DFT results

When YScTl2Se4 (P-1) (P-1 order) is calculated with SOGGA11 (remark: doubtful: it includes the strain energy of another functional's geometry), the energy difference ΔE with respect to the P2/m ordered configuration is -2.171 meV per atom.

When MgGeS3 (Pnma) is calculated with DFT (LDA) (remark: doubtful: it includes the strain energy of another functional's geometry), the formation energy per atom is -0.70 eV atom⁻¹.

We ran DFT-PBEsol on BeZn$_{3}$Se$_{2}$Te$_{2}$ (Pmm2) and found that its arithmetic mean of the Voigt and Reuss shear moduli is 29.37 GPa, its E$_{VRH}$ is 75.75 GPa, its Poisson's ratio (Voigt–Reuss–Hill average) is 0.289, its longitudinal acoustic velocity (polycrystalline average) is 4.272 km s⁻¹ and its transverse sound velocity v$_{t}$ of the polycrystalline aggregate is 2.326 km s⁻¹.

We ran DFT-PBEsol on La2YAlO6 (R-3) and found that its calculated lowest direct band-gap energy E$_{dir}$ is 4.339 eV.

When Sr2Rh4NiSb3 (P-4m2) is calculated with MACE-MPA-0 (machine-learned potential) (remark: without LO-TO splitting), the ω$_{max}$(Γ) is 199 cm⁻¹.

We ran MACE-MPA-0 (machine-learned potential) on Pd$_{6}$SiSb (P4/mmm) (remark: without LO-TO splitting) and found that its ω$_{max}$(Γ) is 224 cm⁻¹.

When BaCdPt (P4/nmm) (biaxial ε$_{∥}$ = +1.2%, (001) plane) is calculated with PET-OMAD-S (machine-learned potential), the strain energy is 1.393 meV per atom and the average in-plane normal stress (+ tensile, − compressive) is 0.776 GPa.

When Cs$_{2}$ScI$_{5}$ (P4/mmm) (+1.5% strain along [001], no Poisson relaxation) is calculated with DFT-r2SCAN (remark: doubtful), the conduction-band effective mass is 2.78 m_e.

When MnNiZn$_{6}$ (I4/mmm) (under 12 GPa) is calculated with PET-OMat-S (machine-learned potential) (remark: doubtful), the volume is 12.2 Å³/atom.

When Ni$_{9}$ZnSn$_{2}$ (P4/mmm) is calculated with DFT-HSE06, the D(E) averaged from about 0.4 eV below to about 0.4 eV above E$_{F}$ is 0.277 states/eV per atom, the spin polarization near the Fermi level is 8.42 % and the highest spin magnetic moment among all atomic sites is 0.824 μB.

We ran r2SCAN+rVV10 on Ga$_{2}$Bi$_{2}$S$_{5}$ (P-3m1) and found that its formation energy per atom is -0.45 eV atom⁻¹.

When ordered Hg$_{0.5}$Cd$_{0.5}$Te (P6$_{3}$mc) is calculated with DFT-r2SCAN, the elastic stiffness coefficient c$_{33}$ is 68.46 GPa, the elastic stiffness coefficient c$_{44}$ is 11.68 GPa, the Poisson's ratio (Voigt–Reuss–Hill average) is 0.345, the longitudinal acoustic velocity (polycrystalline average) is 2.969 km s⁻¹, the transverse sound velocity v$_{t}$ of the polycrystalline aggregate is 1.444 km s⁻¹ and the Debye temperature from elastic constants is 147.3 K.

When Co$_{2}$PtAl$_{4}$ (Imm2) is calculated with PBEsol+DMFT, the largest screened d-shell local moment in the paramagnetic phase is 0.202 μB, the maximum equal-time d-shell moment is 1.367 μB and the mass enhancement m*/m is 1.337.

We ran r2SCAN+rVV10 on C6H4F8N2O6 (P-1) (-1.5% uniaxial strain along [100], other dimensions held) (remark: doubtful) and found that its conduction-band effective mass is 8.63 m_e.

We ran DFT-r2SCAN on ordered CuGa$_{0.5}$Al$_{0.5}$S$_{2}$ (P1) and found that its formation energy per atom is -0.80 eV atom⁻¹.

We ran r2SCAN+D3(BJ)-ATM on CaSiSe$_{3}$ (Pm-3m) and found that its volume is 23.1 Å³/atom.

We ran GAM on CoIrF6 (#148) and found that its D(E) averaged from about 0.4 eV below to about 0.4 eV above E$_{F}$ is 0.691 states/eV per atom, its spin polarization near the Fermi level is -82.21 % and its highest spin magnetic moment among all atomic sites is 2.839 μB.

When C$_{6}$H$_{18}$B$_{3}$Cl$_{6}$N$_{3}$Pb$_{3}$ (R3c) is calculated with HSE06+D3(BJ), the calculated lowest direct band-gap energy E$_{dir}$ is 4.439 eV, the arithmetic mean of the Voigt and Reuss shear moduli is 6.40 GPa, the E$_{VRH}$ is 16.33 GPa, the elastic stiffness coefficient c$_{11}$ is 26.71 GPa, the elastic stiffness coefficient c$_{12}$ is 7.80 GPa and the elastic stiffness coefficient c$_{13}$ is 7.04 GPa.

We ran DFT-r2SCAN on Li$_{2}$CaAg$_{2}$P$_{2}$ (R-3m) (biaxial ε$_{∥}$ = -2.4%, (10-10) plane) and found that its D(E) averaged from about 0.2 eV below to about 0.2 eV above E$_{F}$ is 0.071 states/eV per atom, its strain energy is 7.680 meV per atom and its average in-plane normal stress (+ tensile, − compressive) is -2.840 GPa.

We ran DFT-r2SCAN on LiCu$_{2}$SbS$_{4}$ (I-42m) and found that its volumetric mass density is 3.970 g/cm^3, its average nearest-neighbor distance ⟨d$_{NN}$⟩ is 2.326 angstrom, its lattice parameter along the a axis is 5.488 angstrom, its unit-cell parameter c is 10.67 angstrom and its average distance from the Li site to its 4 nearest neighbors is 2.433 angstrom.

We ran DFT-r2SCAN on Ni$_{2}$Cu$_{5}$ (R-3m) and found that its D(E) averaged from about 0.2 eV below to about 0.2 eV above E$_{F}$ is 0.622 states/eV per atom, its spin polarization near the Fermi level is -52.33 % and its highest spin magnetic moment among all atomic sites is 0.632 μB.

In the lab, GeSe2 (amorphous) shows a shear modulus of 10 GPa and a Young's modulus of 27.5 GPa. When GeSe2 (P3121) is calculated with DFT-r2SCAN (remark: doubtful: the cell is unstable against strain in DFT), the arithmetic mean of the Voigt and Reuss shear moduli is 12.20 GPa, the E$_{VRH}$ is 31.58 GPa, the elastic stiffness coefficient c$_{11}$ is 37.86 GPa, the elastic stiffness coefficient c$_{12}$ is 19.57 GPa, the elastic stiffness coefficient c$_{13}$ is 9.98 GPa and the elastic stiffness coefficient c$_{33}$ is 83.20 GPa.

When Ti$_{3}$Sn (Cmcm) (biaxial ε$_{∥}$ = -3%, (001) plane) is calculated with AM05, the volume is 16.6 Å³/atom.

When ordered Ge$_{0.5}$Sn$_{0.5}$Te (P4/mmm) is calculated with PET-OMat-S (machine-learned potential), the volume is 30.1 Å³/atom.

When Hg$_{2}$PoTe (P4/mmm) (uniaxial strain ε = +1% along [110]) is calculated with r2SCAN+SOC, the volume is 29.9 Å³/atom.

In experiments on unstrained GeO2 (rutile, P42/mnm), the optical gap is 5.35 eV (direct-allowed transition). When α-PbO2-type germanium(IV) oxide (biaxial ε$_{∥}$ = -2%, (010) plane) is calculated with DFT-r2SCAN, the calculated band gap is 2.99 eV.

When LaBiO$_{4}$ (C2/c) is calculated with DFT-HSE06, the formation energy per atom is -2.03 eV atom⁻¹.

We ran DFT (LDA) on Y$_{2}$FeC (Immm) (NSP calculation) and found that its D(E) averaged from about 0.4 eV below to about 0.4 eV above E$_{F}$ is 0.936 states/eV per atom.

When Rh5Fe (P4/mmm) is calculated with DFT-r2SCAN, the magnetization M is 0.00 Bohr magnetons per atom.

When YRu (P6$_{3}$/mmc) is calculated with DFT-PBEsol, the D(E) averaged from about 0.2 eV below to about 0.2 eV above E$_{F}$ is 0.428 states/eV per atom and the average electron speed at the Fermi level is 6.461 10⁵ m/s.

When MnAl$_{2}$TiO$_{6}$ (R3) ((0001)-plane biaxial strain: +1%, cell clamped out of plane) is calculated with DFT-PBEsol (remark: not the ground state), the calculated band gap is 1.06 eV.

We ran PBEsol+D3(BJ) on In$_{2}$AlBP$_{4}$ (Amm2) and found that its calculated band gap is 0.30 eV.